DFT results

1. Br⁺ fragment ion production via e⁻ + BeBr2 → BeBr + Br⁺ + 2e⁻ in the gas phase: r2SCAN-D4//ωB97X-D3(BJ) (remark: not checked against measurements) thermochemical threshold energy at 0 K 16.55 eV
2. Mo(CO)₂(NO)(a) → Mo(CO)(NO)(a) + CO(a) on the molybdenum (321) surface: harmonic transition-state theory on r2SCAN+rVV10//rev-vdW-DF2 (remark: the same calculation in rev-vdW-DF2 missed its lab check on barriers; the saddle has no imaginary mode on a rigid slab) log10 of the forward rate constant in s⁻¹ (200 °C) 7.0, log10 of the forward rate constant in s⁻¹ (300 °C) 8.1, log10 of the forward rate constant in s⁻¹ (400 °C) 8.8, log10 of the backward rate constant in s⁻¹ (300 °C, per site at unit coverages) 7.6
3. NaAuIn2 [#63], relaxed using the r2SCAN functional, a the shortest axis and b the longest: r2SCAN+SOC ballistic conductance per area (across the (001) plane) 0.429 ×10¹⁵ S/m², ballistic conductance per area (across the (100) plane) 0.443 ×10¹⁵ S/m², ballistic conductance per area (across the (010) plane) 0.285 ×10¹⁵ S/m², ballistic conductance per area (across the (110) plane) 0.417 ×10¹⁵ S/m², ballistic conductance per area (across the (101) plane) 0.428 ×10¹⁵ S/m², ballistic conductance per area (across the (011) plane) 0.383 ×10¹⁵ S/m²
4. wurtzite AlN [P63mc], Cl on N's site, charge -1, spin 1/2, about Cs symmetry, nucleus: N with 4 Al at 1.88 to 1.99 Å, 1.99 Å from the atom with the most spin, mean of 2 alike: HSE06 principal ¹⁴N hyperfine value (smallest in size) 12.4 MHz, principal ¹⁴N hyperfine value (middle in size) 12.4 MHz, principal ¹⁴N hyperfine value (largest in size) 15.5 MHz, core-polarization part of the isotropic ¹⁴N hyperfine coupling -0.68 MHz
5. amorphous phase of In-Ga-Zn-O with 2:2:1 cation stoichiometry, In atom (bonded to 5 O; 3.03 Å from the defect) at interstitial H (charge -1; as H on metal; nearest metals Zn at 1.6 Å, In at 1.9 Å, In at 3.0 Å, Zn at 3.3 Å and Zn at 3.3 Å): LAK on r2SCAN geometries (remark: such values missed their lab check, which had only other elements; a learned potential made the glass; usually not the lowest form at this charge; includes a lasting rearrangement of the glass) quadrupole coupling C_Q of ¹¹⁵In 319 MHz
6. α-Al2O3 [#167], substitutional Zn impurity at the Al site: DD-RSH-CAM (remark: a lower state may be missing; this method missed its lab check on levels) emission width at 300 K (electron capture at charge 0) 0.87 eV
7. α-quartz SiO2 [#154], substitutional Fe impurity at the Si site, charge -1, spin 5/2, about C2 symmetry, nucleus: Si with 4 O at 1.58 to 1.63 Å, 3.15 Å from the atom with the most spin, mean of 2 alike: HSE06 (remark: the isotropic part lacks core polarization) principal ²⁹Si hyperfine value (smallest in size) -4.99 MHz, principal ²⁹Si hyperfine value (middle in size) -5.30 MHz, principal ²⁹Si hyperfine value (largest in size) -7.31 MHz
8. wurtzite AlN doped with 8.33% Er on the cation sites, fully relaxed Al44Er4N48 supercell, one special quasi-random structure: LDA longitudinal sound speed along c at open circuit 9.28 km/s
9. N vacancy in a stack of amorphous HfO2 sandwiched between TiN(001) electrodes, 4.2 angstrom beneath interface no. 1 within the electrode, bonding partners 6 Ti, 8.6×10¹³ per square centimetre: r²SCAN (remark: one site in one model) shortest distance across the vacancy, Ti-Ti 3.05 Å
10. isolated N⁰–Mo⁰ atom pair, unrestricted formalism, lowest electronic state obtained: scalar-relativistic r2SCAN expectation value of S² (0.45 Å apart) 0.75, expectation value of S² (0.5 Å apart) 0.75, expectation value of S² (0.6 Å apart) 0.75, expectation value of S² (0.7 Å apart) 0.98, expectation value of S² (0.8 Å apart) 0.77, expectation value of S² (0.9 Å apart) 3.75
11. symmetric Σ11 (332)/[1-10] tilt boundary in FCC Cu: PBEsol (remark: not checked against measurements) work of separation 2.79 J/m²
12. interstitial H in amorphous In-Ga-Zn oxide (In:Ga:Zn = 1:4:1), charge +1, as a hydroxyl whose O is bonded to Ga at 1.89 Å, In at 2.35 Å, Zn at 2.38 Å, with the next O 2.35 Å from H: r²SCAN (remark: a learned potential made the glass; this method's wavenumbers just missed their lab check) harmonic O-H stretch wavenumber 3690 cm-1, O-H bond length 0.970 Å, Bader charge of H 0.60 e
13. Si-Co-Si trilayer termination of clean CoSi2(111), etch step CCl4(g) → CCl3 (near the surface, with no covalent bond to it) + Cl (on 1 Co and 1 Si) (CCl4 breaking its C-Cl bond), cell area 1.10 nm²: transition-state theory on rev-vdW-DF2//r2SCAN+rVV10 (remark: not checked against measurements; the path was followed in a higher electronic state) log10 of the rate of crossing the barrier in s⁻¹ (from the gas at 1 Torr, per free site, 25 °C) 4.2, log10 of the rate of crossing the barrier in s⁻¹ (from the gas at 1 Torr, per free site, 250 °C) 3.2, log10 of the rate of crossing the barrier in s⁻¹ (from the gas at 1 Torr, per free site, 600 °C) 2.9, log10 of the rate constant of crossing the barrier in s⁻¹ (from the adsorbed state, 25 °C) 9.5, log10 of the rate constant of crossing the barrier in s⁻¹ (from the adsorbed state, 250 °C) 10.7, log10 of the rate constant of crossing the barrier in s⁻¹ (from the adsorbed state, 600 °C) 11.4
14. In adatom defect in free-standing monolayer MoS2 (2H phase): HSE06 most stable charge with Fermi level in mid gap 1 e, highest stable charge 1 e, lowest stable charge 0.00 e
15. gaseous dichlorobis(cyclopentadienyl)titanium (TiCp2Cl2), Cl atom (bonded to Ti; one of 2 alike), free molecule: PBEsol ΔSCF on r2SCAN+rVV10 geometries core-level Cl 2p3/2 binding energy (from the vacuum level, calibrated to one measured line) 203.89 eV, core-level Cl 2p3/2 binding-energy shift (relative to Cl bonded to H in gaseous HCl) -3.50 eV
16. OH-terminated amorphous HfO2 (6.7 OH nm⁻²), CF3COOH adsorbed, 1.19 nm² periodic slab, gas held at 10 Pa: transition-state theory on rev-vdW-DF2//r2SCAN+rVV10 (remark: not checked against measurements; one patch of a glass that a learned potential made) log10 of the equilibrium fractional coverage by the intact molecule, ignoring reactions (250 °C) -4.8
17. layer of surface-bound CH3O on (021)-oriented ZrSi2 with silicon termination (unit cell with c < a < b), A = 0.92 nm²: optB88-vdW//rev-vdW-DF2 (remark: not checked against measurements) mean formation energy per adsorbate (1.1 per nm², against CH4(g), H2O(g) and H2(g)) -0.60 eV, mean formation energy per adsorbate (3.3 per nm², against CH4(g), H2O(g) and H2(g)) -0.47 eV
18. A-type La2O3, substitutional F impurity at the O site, lowest-energy structure taken separately for each charge: DD-r2SCAN (remark: its two charges lie on unlike sites or axes; not checked against measurements) transition level above valence band (+1/-1) 5.56 eV, pressure coefficient of the transition level's height above the valence band (+1/-1) 13 meV/GPa, pressure coefficient of the transition level's depth below the conduction band (+1/-1) -10 meV/GPa
19. Sr on the Hf sublattice at the 180° domain boundary on (010) in polar orthorhombic Hf0.5Zr0.5O2 (Pca2_1, No. 29), sign change of the tetragonal order parameter at a locally Pbca wall, polar sheets in register, layer-by-layer cation order along c, charge -2 defect at (x, y, z) = (0, 0, 0) of the nonpolar parent cell, one every 53 Å² of wall: PBEsol on r2SCAN+rVV10 geometries (remark: not checked against measurements; uncorrected for its images' field, which can attract the wall) binding energy to the wall (positive if they attract) 0.097 eV, size of its energy difference between the two domains 0.000 eV
20. Ge-Ge bond-breaking attack of HF2⁻(aq) on the Ge(GeH3)3-GeH3 cluster model of germanium, 1 M etchant, +3 explicit H2O, direct reaction, no adduct formed: LC-ωPBE-D3(BJ)/SMD//B3LYP-D4 (remark: this method missed its lab check; the change with temperature is unreliable; ωB97M-V's barriers for Ge and SiGe are far above those from measured etch rates) log10 of the Eyring rate per bond in s⁻¹ (80 °C, 1 mol/L of etchant) -16.5
21. MoSi2 [I4/mmm], free-standing 1.17 nm thick (001) film, 9 atomic layers, both faces Si-terminated and cut 1.29 Å above the next Mo layer, 300 K, current along [110]: PBEsol on rescaled r2SCAN geometries (remark: not checked against measurements) ballistic conductance per width (Fermi level shifted by -0.2 eV) 7.45 G₀/nm, ballistic conductance per width (Fermi level shifted by -0.1 eV) 3.68 G₀/nm, ballistic conductance per width (Fermi level shifted by +0.1 eV) 5.69 G₀/nm, ballistic conductance per width (Fermi level shifted by +0.2 eV) 7.44 G₀/nm
22. RuCp2 adsorbed on bare rutile SnO2(110), coverage 0.78 per nm², intact: rev-vdW-DF2//r2SCAN+rVV10 (remark: not checked against measurements; depends on the slab's thickness) adsorption energy (negative if bound) -1.07 eV
23. hydroxylated monoclinic ZrO2(-111), with 2.3 terminal OH, 2.3 bridging OH and 2.3 H2O per nm², reaction O-H* + SiMe3(NMe2) → O-SiMe3* + HNMe2 (first ligand exchange), simulation cell of area 1.33 nm²: RPBE//r2SCAN+rVV10 (remark: r2SCAN+rVV10 missed its lab check on barriers) activation barrier (from the adsorbed state) 0.60 eV, transition-state energy (relative to the separated reactants) 1.09 eV, reverse barrier (from the adsorbed products) 0.78 eV, overall barrier (largest rise from any state to a later one, desorption included) 1.27 eV
24. zinc-blende GaAs, As interstitial, charge 0, spin 1/2, about Cs symmetry, nucleus: Ga with 4 As at 2.35 to 2.50 Å, 2.35 Å from the atom with the most spin: HSE06 (remark: the isotropic part lacks core polarization) principal ⁶⁹Ga hyperfine value (smallest in size) -46.6 MHz, principal ⁶⁹Ga hyperfine value (middle in size) -47.2 MHz, principal ⁶⁹Ga hyperfine value (largest in size) -52.4 MHz
25. otherwise hydrogen-covered GaN(0001) surface, reaction Al(CH3)3(g) + NH2* → NH(Al(CH3)2)* + CH4(g) (exchange with a surface group; the two bonds swap partners) at a surface Ga atom, three-quarters of the surface atoms H-terminated, an adjacent Ga among them, A = 1.05 nm² per cell: ωB97M-V//r2SCAN+rVV10 (remark: not checked against measurements; other bonds change too; the surface rearranged as it relaxed) reaction energy (from the separated reactants to the separated products) -1.89 eV, reaction energy (from the separated reactants to the adsorbed products, before desorption) -2.03 eV, desorption energy of the gaseous product 0.13 eV
26. one Cs atom on free-standing pristine monolayer 1H-MoTe2: RPBE on r2SCAN+rVV10 geometries (remark: the same calculation in r2SCAN+rVV10 missed its lab check) binding energy (at its deepest site, against the free atom, positive if bound) 0.98 eV, energy relative to the free atom (at the transition state for passing through) 6.65 eV
27. substrate-free Hf0.5Zr0.5O2 film with a thickness of 6 cation layers, cut parallel to the (100) plane of the polar Pca21 crystal, polar axis c, Hf and Zr in alternate planes, 1×2 cell, bare, doped with 2 N for O and 1 O vacancy per 51 Å² cell, dopants in the outermost cation layer at the face with the lower vacuum level before doping: r2SCAN on r2SCAN+rVV10 geometries (remark: not checked against measurements; the doped film is only metastable) solution energy (taking up NH3 and giving off H2O) 2.883 eV per N, change on doping in the vacuum-level step (face with the higher vacuum level before doping minus face with the lower vacuum level before doping) -0.13 eV
28. bare C54-TiSi2(001) surface relative to amorphous SiO2 (OH density 4.1 nm⁻²), initial uptake of (1,3-cyclohexadiene)(p-cymene)ruthenium with no inhibitor, precursor pressure of 10 Pa: transition-state theory on r2SCAN+rVV10 (no better than guessing on published processes) (remark: this method missed its lab check on sticking probabilities; first steps on ideal surfaces, not a film's selectivity; one patch of a glass that a learned potential made; the limits are for a further step that takes 1 s or no time; the slab has a lower form; this approach missed its lab check on selectivity; uptake on SiO2 may be too low; uptake on TiSi2(001) may be too high) lower limit of log10 of the uptake rate on TiSi2(001) over that on SiO2 (150 °C) 1.3, lower limit of log10 of the uptake rate on TiSi2(001) over that on SiO2 (250 °C) 2.3, lower limit of log10 of the uptake rate on TiSi2(001) over that on SiO2 (350 °C) 3.1, upper limit of log10 of the uptake rate on TiSi2(001) over that on SiO2 (150 °C) 7.1, upper limit of log10 of the uptake rate on TiSi2(001) over that on SiO2 (250 °C) 9.6, upper limit of log10 of the uptake rate on TiSi2(001) over that on SiO2 (350 °C) 11.3
29. Ti(CH3)Cl adsorbate on Al3Ti(110), Al-terminated: rev-vdW-DF2 net Bader charge on the adsorbate -0.47 e, work function change on adsorption (one adsorbate per 1.4 nm²) -0.19 eV, highest harmonic wavenumber of the adsorbate 3025 cm-1
30. aqueous conversion of [MoO3(C2H3O2)2(H2O)]²⁻ (distorted octahedral, singlet, ligand bound by 2 carboxyl O) to [MoO3(C2H3O2)2]²⁻ (octahedral, singlet, ligand bound by 3 carboxyl O), balanced by liquid water; ligand, in any protonation state: acetate: ωB97M-V/SMD//B3LYP-D4 with no outer waters (remark: not checked against measurements) standard Gibbs energy change at 25 °C -9.2 kJ/mol
31. gaseous WF3, name: tungsten trifluoride: PBE0-D3(BJ)//ωB97X-D3(BJ) (remark: not checked against measurements; a ground state's spin is unsure) vertical ionization energy 9.12 eV, vertical electron affinity 1.09 eV, adiabatic electron affinity 1.09 eV
32. aqueous [Mn(C5H7O2)(H2O)4]⁺, octahedral, sextet, ligand bound by 2 carbonyl O; ligand, in any protonation state: acetylacetonate: ωB97M-V/SMD//B3LYP-D4 with no outer waters intrinsic atomic orbital charge on Mn 1.44 e, intrinsic atomic orbital charge on the acetylacetonate ligand -0.75 e, mean intrinsic atomic orbital charge per water ligand 0.08 e, intrinsic atomic orbital charge on the most positive H 0.432 e, spin population on Mn 4.79